HSE06@PBE gives LuTa3O9 (P21/m) (-2.25% biaxial strain in the (100) plane, other dimensions held) a calculated minimum direct band gap of 5.594 eV.